First-principles data

- NbO (niobium(II) oxide) (space group P4/nmm, No. 129), same cell size and shape as VO: WC density of states within about 0.2 eV of the Fermi level 0.355 states/eV per atom, mean Fermi velocity 6.951 10⁵ m/s
- PdRh2 (space group I4/mmm): r2SCAN density of states within about 0.2 eV of the Fermi level 1.726 states/eV per atom, mean Fermi velocity 3.407 10⁵ m/s, Drude plasma energy (mean over directions) 7.302 eV, Drude plasma energy (in the basal plane) 7.439 eV, Drude plasma energy (along c) 7.020 eV, resistivity times mean free path, ρλ (mean over directions) 4.031 10⁻¹⁶ Ω m²
- CMo2 (space group P-3m1, No. 164), +1.5% (10-10) biaxial strain: r2SCAN lowest optical phonon at the zone centre (negative if imaginary) 177.9 cm⁻¹
- Li2CdSiSe4 (space group I-4, No. 82), ε_[100] = -2.4%, uniaxial: r2SCAN lowest optical phonon at the zone centre (negative if imaginary) 58.38 cm⁻¹